Simulation summary

MnZr3O4F6 (Fm-3m) | PBE+U | maximum atom-resolved spin moment: 4.710 Bohr magnetons
Mg3Hg3Se4Te2 (P3m1) | DFT (PBEsol) | shear modulus (VRH average): 13.29 GPa | Young's modulus E in the Hill approximation: 36.28 GPa | stiffness matrix element C11: 68.29 GPa | stiffness matrix element C12: 37.27 GPa | stiffness matrix element C13: 30.71 GPa | stiffness matrix element C33: 68.38 GPa
La2Ir4GePb3 (P-4m2) | DFT (PBEsol) | formation energy from the elements: -0.24 eV/atom
Ca2Zn2GeSn (P-6m2) | PBEsol+SOC | electronic DOS in a window of about ±0.2 eV centered on the Fermi energy: 0.191 states/eV per atom
Ta2FeSi2 (P4/mbm) | r2SCAN meta-GGA | stiffness matrix element C44: 136.9 GPa | Poisson's ratio (Voigt–Reuss–Hill average): 0.264 | longitudinal wave speed c_L in a polycrystal: 6.003 km s⁻¹ | S-wave velocity of the polycrystalline material: 3.401 km s⁻¹ | elastic Debye temperature θ_D: 466.2 K
TiSnPtS6 (P3m1), -1.6% biaxial strain in the (0001) plane | r2SCAN+rVV10 | cell length a: 3.490 angstrom | cell parameter along the c axis: 17.21 angstrom | crystallographic density D_x: 5.067 g/cm^3 | average nearest-neighbour interatomic distance: 2.448 angstrom | shortest bond length from S to its first coordination sphere: 2.377 angstrom | first-shell S bond distance (max.): 2.527 angstrom
BaAl2TiO6 (R32) | HSE06 hybrid DFT | formation energy from the elements: -2.77 eV/atom
Ca3HfTiO7 (I4mm) | DD-PBE0 | computed band gap E_g: 3.57 eV
TiPd2Ag4 (C2/m), at 20 GPa | DFT (PBEsol) | atomic volume: 14.2 A^3/atom
HfZrC2 (P4/mmm) | PET-MAD-S 1.6 (machine-learned potential) | atomic volume: 12.8 A^3/atom
C4H9NO2Te (P-1) | HSE06+D3 | atomic volume: 9.8 A^3/atom
CrHgO2 (R-3m), spins 90° spiral | DFT (PBEsol) | average nearest-neighbour interatomic distance: 2.116 angstrom